Q: What does PET-MAD-S 1.6 (machine-learned potential) give for the (110) surface plane of ScTaRu2 (No. 225) (8.9 Å thick layer)?
A: The E_surf is 2.51 J/m2.

Q: What does PBE+D3(BJ) give for the neutral Va_Ti defect in HfTiPtSe6 (No. 156) (simulation box of 36 atoms)?
A: The average outward displacement of the defect's nearest neighbors is -0.021 Å and the maximum host-atom displacement Δr_max is 0.180 Å.

Task: estimate the DFT-PBEsol result for the (010) surface plane of CdBiS2Br (No. 12) (6.0 Å thick layer).
Answer: CBM depth below vacuum 4.59 eV

Q: What does DFT (LDA) give for a nanosheet of SnPtS2Se2 (No. 12) (N = 2 layers)?
A: The calculated Eg^dir is 0.834 eV.